DFT results

| Compound | System | Theory | Remark | Ta 4f core-level shift (CLS) referenced to the average binding energy 3 to 5.5 Å from the metal in amorphous Ta₂O₅ with the defect absent [eV] |
|---|---|---|---|---|
| amorphous Ta2O5 between TiN(001) electrodes with 5.2 more O per nm² | Ta atom (bonded to 1 N at 1.88 Å and 4 O at 1.90 to 2.04 Å; bonded to the added N; 3.8 Å into the amorphous Ta2O5 from the electrode's outer plane) at N on O's site (2.0 Å into the amorphous Ta2O5 from the electrode's outer plane) in a stack | r2SCAN ΔSCF | atoms' shifts narrowly missed their lab check; one small model of the interface; the shift's zero is unsure by a few tenths of an eV | -0.74 |